First-principles data

orthorhombic antimony selenide (Pnma, #62), -2% axial strain in the [001] direction
functional: HSE06+D3
largest Sb–ligand distance in the first coordination shell: 2.981 Å
⟨ε⊥⟩: 0.698 %

Sn2CaSrTe4 (P2/m, #10)
functional: HSE06
formation enthalpy: -1.03 eV atom⁻¹

BiMgAu (C2/m, #12), in the AgMgBi lattice
functional: HSE06
calculated bandgap energy: 0.00 eV

AlInCu2O4 (P2/m, #10)
functional: PBEsol
bulk elastic modulus: 155 GPa

ZnMgSSe (R3m, #160), ε_biax = +3% in the (10-10) plane, all other strains zero
functional: PBEsol
E_strained − E_unstrained: 16.55 meV/atom
direction-averaged in-plane stress σip (positive for tension): 3.692 GPa

SnSi5C6 (P3m1)
functional: PBEsol
remark: without LO-TO splitting
highest phonon wavenumber at q = 0 (without LO–TO splitting): 921 cm^-1

In2Te5 (diindium pentatelluride) (I4/m, #87)
functional: r2SCAN
formation enthalpy: -0.33 eV atom⁻¹
measured: In2Te5 (phase not stated): formation enthalpy -175.3 kJ/mol (298.15 K)

CsCl-type barium telluride, under biaxial strain of -0.5% in the (001) plane
functional: PBEsol
remark: doubtful
ε(0): 28.4